DFT results

We ran DFT (r2SCAN) on rhombohedral TbZrSe2 (space group R-3m) (remark: 4f levels left out) and found that its theoretical band gap is 0.00 eV.
We ran HSEsol on rhombohedral Li2YScC2 (space group R3m) and found that its theoretical smallest direct band-gap energy E_g,dir is 1.51 eV, its mass density is 3.52 g/cm3 and its formation energy with respect to competing phases is 80 meV atom⁻¹.
We ran hybrid DFT (HSE06) on tetragonal Hf2FeNiAs2 (space group I-42d) and found that its theoretical band gap is 1.22 eV.
When the (001) surface of Zr2OsPtSb2 (space group P-4m2) is calculated with DFT-PBEsol, the work function is 3.90 eV.
When orthorhombic CsSr10SnSb9 (space group Iba2) is calculated with hybrid DFT (HSE06), the theoretical smallest direct band-gap energy E_g,dir is 0.92 eV.
When trigonal Li2Ag4Te3 (space group P-3m1) (gap: G0W0, wavelength: 248, period: 100, width: 30, height: 150) is calculated with r²SCAN+D4 with the gap of G0W0 from r²SCAN, with independent particles, the refractive index n of the film at 248 nm is 2.71 and the 248 nm k value of the film is 2.05.
We ran DFT (r2SCAN) on Co2Al4O9 (space group P-3c1) and found that its atomic volume is 8.5 Å3/atom.
We ran DFT (r2SCAN) on monoclinic BaS8 (space group C2/c) and found that its atomic volume is 29.4 Å3/atom.
We ran DFT (r2SCAN) on monoclinic Cr3MnB8 (space group Pm) and found that its bulk modulus is 265 GPa.
We ran r²SCAN+U on monoclinic NaFe4B2N2F10 (space group P2_1) and found that its theoretical band gap is 1.39 eV.
We ran DFT (r2SCAN) on the (231) surface of Cu4AlS5 (space group I-4) and found that its surface energy is 0.63 J/m2.
When the (10-10) surface of Tl2HfSi3O9 (space group P63/m) is calculated with DFT (r2SCAN), the surface energy is 0.84 J/m2.